Q: What does r²SCAN give for MnRh2Pd6 (C2/m) (remark: not the ground state)?
A: The magnetization M is 0.81 μB per atom.

Q: What does BLYP give for Sc2MnFeCGe2 (Cm) (remark: doubtful: it includes the strain energy of another functional's geometry)?
A: The formation energy is -0.48 eV/atom.

Task: estimate the DFT-LDA result for a lead-for-niobium substitution (Pb_Nb) in NbPdSi (Pnma, #62) (with 25% lead).
Answer: N(E) within ~0.4 eV of E_F 0.553 states/eV per atom

Q: What does r²SCAN give for a slab model of the (111) surface of Sr2Rh (~8 Å thick, outermost Sr replaced by La)?
A: The calculated E_g is 0.00 eV.

Task: estimate the r²SCAN result for Sc2In2GaN5(010) surface (Immm, #71) (film 9.1 angstroms in thickness).
Answer: electron affinity (EA) 3.14 eV

Q: What does HISS give for a selenium-for-nitrogen substitution (Se_N) (next to 4 Nb and 2 Zr) in ZrNbCN (Pmm2, #25) (on 1 of 8 sublattice sites)?
A: The N(E) within ~0.4 eV of E_F is 0.201 states/eV per atom.

Q: What does PET-OMAD-S (machine-learned potential) give for potassium tin tribromide (Cmcm, #63) (remark: without LO-TO splitting)?
A: The ω_max(Γ) is 143 cm⁻¹.

Task: estimate the GGA-PBEsol result for Sc4CuAg3O8 (R-3m, #166).
Answer: conduction-band effective mass 0.62 m_e

Task: estimate the r²SCAN result for Sc3Se2S(001) surface (Immm, #71) (film 5.7 angstroms in thickness).
Answer: E_surf 0.79 J/m²

Task: estimate the GGA-PBEsol result for a tin-for-arsenic substitution (Sn_As) (5-fold site) in Ba2Ag4SbAs3 (C222, #21) (on 1 of 9 sublattice sites).
Answer: a-axis lattice constant 6.547 Å, b 6.529 Å, cell length c 11.07 Å, mean distance between the dopant and its 5 nearest neighbours 2.768 Å and ΔV_atom/V_atom 1.384 %

Q: What does SOGGA give for La6P5S(010) surface (C2/m, #12) (film 18.9 angstroms in thickness)?
A: The workfunction is 2.99 eV.

Q: What does r²SCAN give for a chlorine-for-selenium substitution (Cl_Se) (4-fold site) in zirconium diselenide (Pca2_1, #29) (on 1 of 16 sublattice sites)?
A: The total spin moment m_s of the cell is 1 Bohr magnetons and the largest atomic spin magnetic moment is 0.160 Bohr magnetons.